First-principles data

amorphous SiO₂ surface bearing 4.1 OH groups per nm², TiI4 adsorbed on a full inhibitor layer of (dimethylamino)trimethylsilane (bound by SiMe3(NMe2) + H* → SiC3H9* + C2H7N; 2.8 per nm²), less one molecule per cell,, 1.45 nm² cell / r²SCAN+rVV10 (remark: not checked against measurements; one patch of a glass that a learned potential made; the slab has a lower form) / E_ads of the molecule (negative = bound) -0.56 eV
amorphous Si₃N₄ surface with 4.3 NH₂ nm⁻² and 4.3 NH nm⁻², reaction [C6H5O]* + MoCl5 → Cl* + [C6H5O]MoCl4 at a full inhibitor layer of phenol (bound by phenol → C6H5O* + H*; 1.7 per nm²), 1.16 nm² cell / optB88-vdW//r²SCAN+rVV10 (remark: not checked against measurements; from a constrained structure, not a true saddle; its edge-sharing tetrahedra may be unusually reactive; one patch of a glass that a learned potential made; the slab has a lower form) / ΔE‡ relative to the separated reactants 0.26 eV / reaction barrier from the adsorbed state 1.96 eV
clean Cu(111) surface, (1-ethyl-1,4-cyclohexadiene)(ethylbenzene)ruthenium adsorbed on a full inhibitor layer of pyridine (bound by pyridine → C5H4N* + ½ H2; 4.7 per nm²), less one molecule per cell,, 1.48 nm² cell / transition-state theory on r²SCAN+rVV10 (remark: not checked against measurements; with estimated vibrations) / Arrhenius activation energy of molecular desorption at 250 °C 0.82 eV / log10 of the pre-exponential factor for molecular desorption in s⁻¹ at 250 °C 19.1 / log10(k_des/s⁻¹) for molecular desorption at 150 °C 9.3 / log10(k_des/s⁻¹) for molecular desorption at 250 °C 11.2 / log10(k_des/s⁻¹) for molecular desorption at 350 °C 12.4
Si(100)-(2×1), with one OH and one H on each dimer, and every OH on the same side of the row, reaction Si-H* + MoCl5 → Si-MoCl4* + HCl, 1.18 nm² cell, gas at 10 Pa / transition-state theory on r²SCAN+rVV10 (remark: this method missed its lab check on sticking probabilities; a lower path may exist; a lower, reacted state exists; includes a surface proton's move; with estimated vibrations) / log10 of the net rate per site in s⁻¹ at 150 °C, ignoring competing reactions -2.0 / log10 of the net rate per site in s⁻¹ at 250 °C, ignoring competing reactions 1.1 / log10 of the net rate per site in s⁻¹ at 350 °C, ignoring competing reactions 1.5 / log10 of the net rate per site in s⁻¹ at 450 °C, ignoring competing reactions 1.3
amorphous HfO₂ surface bearing 6.7 OH groups per nm², tetrakis(dimethylamido)hafnium adsorbed on a full inhibitor layer of butanoic acid (bound by nPrCOOH + OH* → C4H7O2* + H2O; 5.0 per nm²), 1.19 nm² cell, gas at 10 Pa / transition-state theory on HSE06-D3(BJ)//r²SCAN+rVV10 (remark: not checked against measurements; one patch of a glass that a learned potential made; with estimated vibrations) / log10(equilibrium coverage) of the molecularly adsorbed species at 250 °C, as a fraction of sites and with reactions neglected -9.2
amorphous Al₂O₃ surface bearing 7.2 OH groups per nm², reaction O-[C8H11O2Si]* + MoO2Cl2 → O-MoOCl2(O[C8H11O2Si])* at a full inhibitor layer of trimethoxy(phenyl)silane (bound by SiPh(OMe)3 + H* → SiC8H11O2* + CH4O; 1.8 per nm²), 1.11 nm² cell, gas at 10 Pa / transition-state theory on rev-vdW-DF2//r²SCAN+rVV10 (remark: not checked against measurements; a higher saddle may lie on the way; an unconfirmed saddle; one patch of a glass that a learned potential made; the product can fall back, so it assumes a further step that takes 1 s; the slab has a lower form; with estimated vibrations) / log10 of the net rate per site in s⁻¹ at 250 °C, ignoring competing reactions -6.5 / log10 of the net rate per site in s⁻¹ at 400 °C, ignoring competing reactions -8.3 / log10 of the net rate per site in s⁻¹ at 550 °C, ignoring competing reactions -9.4
hexagonal-phase La₂O₃(0001) hydroxylated to 10.0 OH groups/nm², reaction O-H* + Ru(EtCp)2 → O-Ru(EtCp)* + EtCpH (Ru(EtCp)2 = bis(ethylcyclopentadienyl)ruthenium), 1.20 nm² cell, gas at 10 Pa / transition-state theory on optB88-vdW//r²SCAN+rVV10 (remark: r2SCAN+rVV10 missed its lab check on sticking probabilities; the slab has a lower form; the surface has many forms, and lower ones may exist) / Arrhenius activation energy for reaction from the adsorbed state (250 °C) 2.05 eV / log10 k_fwd (k_fwd in s⁻¹, adsorbed reactant) at 250 °C -7.5 / log10 of the rate constant of the reverse reaction in s⁻¹ at 250 °C 9.9 / log10 of the reaction probability at 250 °C -15.7
TiN (100), bare, reaction Mo(CO)6 → Mo(CO)5* + CO* at a full inhibitor layer of 1-hexyne (bound by BuCCH → C6H9* + ½ H2; 5.6 per nm²), 1.78 nm² cell / rev-vdW-DF2//r²SCAN+rVV10 (remark: not checked against measurements; from a constrained structure, not a true saddle; the inhibitors move aside, over an unknown barrier) / ΔE‡ relative to the separated reactants 4.01 eV / transition-state destabilization by the inhibitor (positive if raised), inhibited minus uninhibited surface at their respective best sites 4.58 eV